DFT results

Task: estimate the r2SCAN result for Hf6RuGa2 (P-62m, #189).
Answer: R(450 nm) 50 %, R(550 nm) 47 %, R(633 nm) 48 % and R(650 nm) 50 %

Task: estimate the r2SCAN+rVV10 result for BiBr3 (C2/m, #12).
Answer: pressure derivative of the band gap -115 meV/GPa, calculated band-gap deformation potential dE_g/d ln V 1.36 eV, calculated dE_g^dir/d ln V 1.36 eV and modulus of hydrostatic compression 11.8 GPa

Task: estimate the r2SCAN result for YAgO2 (Pnma, #62).
Answer: average electron effective mass 0.91 m_0

Task: estimate the r2SCAN+rVV10 shifted to the HSE06 gap result for C40H24N6O8Zn2 (P-1).
Answer: n(0) 1.89, electronic part of the relative permittivity (ε_el) 3.57, refractive index n (λ = 589 nm) 1.97, static electronic birefringence 0.456, birefringence Δn at 589 nm 0.537 and Abbe number 14

Task: estimate the r2SCAN result for Sc12Co5Sb (Immm, #71).
Answer: first-neighbor distance r(Co–Co) 2.14 Å, minimum Sc–Co interatomic distance 2.48 Å and minimum Sc–Sb interatomic distance 3.12 Å

Q: What does r2SCAN give for CaNb3S6 (P6322)?
A: The interband ε_2 at 0.5 eV is 0.18, the interband ε_2 at 0.75 eV is 0.00, the interband ε_2 at 1 eV is 0.00, the interband ε_2 at 1.25 eV is 0.00, the interband ε_2 at 1.5 eV is 0.15 and the interband ε_2 at 2 eV is 1.6.

Task: estimate the r2SCAN+rVV10 result for Rb5TlCl6 (C2/m, #12).
Answer: energy separation between the two highest valence bands 0.80 eV

Task: estimate the r2SCAN result for ZrMnNiAl5 (I4mm, #107).
Answer: magnetic moment 0.40 μ_B/atom

Q: What does r2SCAN give for Li9Al4 (C2/m, #12)?
A: The CIELAB lightness is 74, the CIELAB a* is 2, the color parameter b* is -6 and the C* is 6.

Task: estimate the r2SCAN result for Pd9InBi2 (P4/mmm, #123).
Answer: interband ε_2 at 0.5 eV 33, interband ε_2 at 0.75 eV 37, interband ε_2 at 1 eV 49, interband ε_2 at 1.25 eV 44, interband ε_2 at 1.5 eV 45 and interband ε_2 at 2 eV 34

Task: estimate the r2SCAN+rVV10 result for CsCeTe2 (P63/mmc, #194).
Answer: unsigned on-site spin magnetic moment (Ce, w/ SOC) 1.04 μB

Task: estimate the r2SCAN result for Ba2PbNpO6 (C2/m, #12).
Answer: m_e*[010] 2.1 m_0, m_e* (16° from [100]) 3.4 m_0 and m_e* at 16° from the ab-plane normal 5.6 m_0

Q: What does r2SCAN+rVV10 give for alpha-RhBi4?
A: The density of electronic states at ε_F is 0.27 per eV per atom.

Task: estimate the r2SCAN result for K4CrO5 (I4).
Answer: E_form -1.77 eV atom⁻¹

Task: estimate the r2SCAN+U+rVV10 result for K2TlCrCl8 (P2/m).
Answer: unsigned on-site spin magnetic moment (Cr, w/ SOC) 2.71 μB and net spin magnetisation including spin-orbit coupling 3.00 μB per formula unit

Q: What does r2SCAN give for CaLa4Ga5 (P4/mmm, #123)?
A: The bulk elastic modulus is 52 GPa.

Task: estimate the r2SCAN+rVV10 result for RaHfAs2 (R-3m, #166).
Answer: E_form -1.17 eV atom⁻¹

Task: estimate the r2SCAN result for YMg4Ag2 (P42/mnm, #136).
Answer: density of electronic states at ε_F 0.54 per eV per atom

Q: What does r2SCAN+U give for TlSr4Fe2O9 (Fmm2, #42)?
A: The PDOS(E_F) of thallium 6s orbitals per eV per atom of Tl is 0.016, the PDOS(E_F) of thallium 6p orbitals per eV per atom of Tl is 0.012, the PDOS(E_F) of strontium 4d orbitals per eV per atom of Sr is 0.005, the PDOS(E_F) of iron 3d orbitals per eV per atom of Fe is 0.18 and the PDOS(E_F) of oxygen 2p orbitals per eV per atom of O is 0.14.

Task: estimate the r2SCAN+rVV10 result for C24H24CoN6O4 (P-1, #2).
Answer: Co magnetic moment 2.60 μB

Task: estimate the r2SCAN with spin–orbit coupling result for Ca3MgO4 (Pmmm, #47).
Answer: spin splitting of the valence band 0.00 meV, α (VB spin splitting) 0.00 eV Å, CB spin splitting 0.00 meV and spin-splitting coefficient α_CB 0.00 eV Å

Q: What does r2SCAN give for Pt3CuZn (C2/c, #15)?
A: The total DOS at the Fermi energy calculated with SOC is 0.47 per eV per atom and the cohesive energy with SOC is 4.45 eV atom⁻¹.

Task: estimate the r2SCAN+rVV10 shifted to the HSE06 gap result for Cd3Zn2TeSe4 (Imm2).
Answer: calculated absorption onset relative to the band gap 0.45 eV, optical absorption edge at 10 μm⁻¹ (direct transitions only) 3.03 eV, direct absorption coefficient at 589 nm 3.8 per μm and ideal solar cell efficiency η (thickness L = 0.5 μm, direct absorption) 24.5 %

Q: What does HSE06 give for Ba7Cl2F12 (P-6)?
A: The calculated minimum direct band gap is 7.60 eV and the bandgap calculated with spin–orbit coupling (SOC) is 7.56 eV.